DFT results

A nearest-neighbor W_Hf–Si_Hf pair in monoclinic hafnium dioxide (charge -1, spin 1/2, about C1 symmetry, nucleus: W with 7 O at 2.04 to 2.18 Å, part of the defect and with the most spin) was studied in DD-PBE0 on HSE06 geometries (remark: transition-metal guests' couplings missed their lab check; may be spin-contaminated; the orbital term is left out, and may be large; the isotropic part lacks core polarization), where its anisotropic ¹⁸³W hyperfine coupling constant b (A∥ = a + 2b) equals -18.6 MHz. Within transition-state theory on HSE06-D3(BJ)//r2SCAN+rVV10, the reaction O-AlMeCl* + N2H4 → O-AlCl(NHNH2)* + CH4 (co-reactant's ligand exchange; following O-H* + AlMe2Cl → O-AlMeCl* + CH4; the grafted Al is bonded to one O and one OH of the surface) on α-cristobalite SiO2(101) with 4.9 single silanols per nm² (1.63 nm² cell) (remark: r2SCAN+rVV10 missed its lab check on barriers; a lower path may exist) is found to have a log10 of the reaction rate per free site (s⁻¹) from the gas phase at 1 Torr and 300 °C of 0.3, a log10 of the reaction rate per free site (s⁻¹) from the gas phase at 1 Torr and 400 °C of 0.4, a base-10 logarithm of the forward reaction rate constant (s⁻¹) from the adsorbed complex at 100 °C of -5.5, a base-10 logarithm of the forward reaction rate constant (s⁻¹) from the adsorbed complex at 200 °C of -1.9, a base-10 logarithm of the forward reaction rate constant (s⁻¹) from the adsorbed complex at 300 °C of 0.5 and a base-10 logarithm of the forward reaction rate constant (s⁻¹) from the adsorbed complex at 400 °C of 2.1. Within LAK on r2SCAN geometries, an O atom (bonded to 4 In; 3.19 Å from the defect) at interstitial H (charge -1; as a hydroxyl; nearest metals In at 2.5 Å, In at 2.6 Å, In at 2.7 Å, In at 2.8 Å and In at 2.9 Å) in amorphous form of In₂O₃ (remark: such values missed their lab check; a learned potential made the glass; it may ionize in a larger cell; metals trap two of the electrons, and in HSE06 such forms are almost never as stable as charge +1; includes a lasting rearrangement of the glass) is found to have a ¹⁷O C_Q of 1.11 MHz. a Si vacancy near the interface of SiO2 on 4H-SiC(1-100) (0.2 Å into the 4H-SiC from interface 2, at a site bonded to 3 C + 1 O) was studied in TASK (remark: one site in one model; the same calculation in HSE06 missed its lab check), where its E(-2/-3) − EV in terms of the 4H-SiC valence band edge equals 2.75 eV. the reaction SiClOC(CH3)(CHC(CH3)(O))* → SiOC(CH3)(CHC(CH3)(O))* + Cl* on Sc/Si-terminated ScSi(010) (axes c < a < b) was studied in optB88-vdW//rev-vdW-DF2 (remark: the same calculation in rev-vdW-DF2 missed its lab check), where its intrinsic activation energy of the surface step, from the adsorbed reactant equals 0.02 eV. Within DD-PBE0 on HSE06 geometries, Fe on In's site in zinc-blende InP (F-43m) (charge -1, spin 2, about D2d symmetry, nucleus: In with 4 P at 2.56 Å, 8.34 Å from the atom with the most spin, mean of 8 alike) is found to have an integrated spin magnetization in the atom's Voronoi volume of 0.001 electrons. Within HSE06, a V_O–F complex near the Ge(001)/Al₂O₃ interface (0.4 Å into the amorphous Al₂O₃ from interface 1, the upper (001) face of germanium against Al₂O₃) (remark: one site in one model; a metastable level; includes a wider rearrangement of the stack; its depth differs with its charge; this method missed its lab check) is found to have a thermodynamic charge-state transition energy (0/-1) from the top of the germanium valence band of 0.36 eV. V migration by the vacancy mechanism in Ti2AlN (P63/mmc) (on Al's site, paired with a vacancy of Al) was studied in PBEsol on r2SCAN geometries (remark: not checked against measurements; an upper bound; activation energies built on it missed their lab check), where its migration barrier within the (001) plane equals 0.92 eV and its maximum saddle-point energy of the dopant-moving jumps, with the lowest dopant–vacancy pair as zero equals 0.81 eV. Within HSE06, the Pt_Ge defect in cristobalite-like germanium diselenide (I4̄2d, #122) (chemical potentials referenced to the elemental phases) (remark: a hybrid suits this metal reservoir poorly; not checked against measurements) is found to have a defect formation energy E^f for a mid-gap Fermi level of 1.59 eV, a favored charge state for the Fermi level at the gap center of -1 e, a formation energy (charge -1, Fermi level at VBM) of 2.81 eV, a formation energy (charge -2, Fermi level at VBM) of 4.54 eV, a formation energy (charge -3, Fermi level at VBM) of 6.75 eV and a formation energy (charge -4, Fermi level at VBM) of 9.15 eV. Within r2SCAN+rVV10, the band of the bend of NH bonded to Hf and Si (one mode per cell) at the reacting site before the step N-Hf(NH2)(NEtMe)2* + NH3 → N-Hf(NH2)2(NEtMe)* + HNEtMe (earlier: Hf(NEtMe)4 binds at N-H and loses NEtMe as HNEtMe, then NH3 replaces the grafted group's NEtMe with NH2, releasing HNEtMe) on β-Si₃N₄(0001) covered with NH₂ (6.0 nm⁻²) and NH (6.0 nm⁻²) (cell area 1.5 nm²) (remark: such values missed their lab check in r2SCAN+rVV10) is found to have a vibrational frequency in the harmonic approximation of 973 cm⁻¹. A Ga atom (neighbours O at 1.85, 1.87, 1.92, 2.01 and 2.04 Å; nearest metal Ga at 2.78 Å) in amorphous form of Ga₂O₃ (quenched, defect-free, sample ID 6) was studied in LAK ΔSCF on r2SCAN geometries (remark: not checked against measurements; a learned potential made the glass), where its Ga 2p chemical shift in binding energy, referenced to the average of all Ga sites in the defect-free film equals -0.30 eV. Within optB88-vdW//rev-vdW-DF2, the reaction Zr(MeCp)* → Zr(cyclo[C(CH2)CHCHCHCH])* + H* on Al-terminated D023-ZrAl3(110) (remark: this method puts whole depositions too far uphill) is found to have a ΔE_rxn (species adsorbed separately) of 0.31 eV. the second intermediate of Si–N bond scission in Si(NH₂)(OH)₂–NHSiH₃ (silicon nitride cluster model) by H₃PO₄ plus H₃O⁺ in aqueous solution (3 further explicit waters, etchant at 1 mol/L, its parts already together, associative path; at this point: adduct) was studied in ωB97M-V/SMD//B3LYP-D4, where its WBI(Si–N_leaving) equals 0.46, its intrinsic atomic orbital (IAO) charge on the Si center equals 1.86 e and its IAO charge q(N) of the leaving atom equals -0.94 e. Within r2SCAN+rVV10, initially bare diamond(100), with symmetric dimers (2×1), after adsorbing 19.8 Cl per nm² (1.01 nm² cell) (remark: a rebuilt layer, which a real surface needn't reach; r2SCAN+rVV10's magnetism here may be an artefact) is found to have an average Bader charge before modification on lifted surface C bonded to 1 added Cl of 0.01 e, a mean net Bader charge after modification, lifted surface C atoms bonded to 1 added Cl atoms of 0.14 e, an avg. d(C–C) of intact backbonds before modification (lifted surface C bound to 1 added Cl) of 1.507 Å and a final (post-modification) average length of the surviving C–C back bonds of a lifted surface C that has gained 1 Cl from the added atoms of 1.461 Å. A nearest-neighbor Y_Al–N_O pair in alpha-aluminium oxide (R3̄c, #167) (q = +1) was studied in r2SCAN, where its Al Bader charge (one atom, 4.7 Å from the defect center) equals 2.50 e and its O Bader charge (one atom, 5.0 Å from the defect center) equals -1.67 e. dual cation-doped m-HfO₂ (P21/c) with La on 3.12% and Y on 3.12% of cation sites and charge-compensating vacancies on 1.56% of O sites (0 GPa, Hf₃₀LaYO₆₃ quasirandom supercell, single configuration) was studied in r2SCAN (remark: not checked against measurements), where its average ion-clamped dielectric constant ε∞ equals 4.51.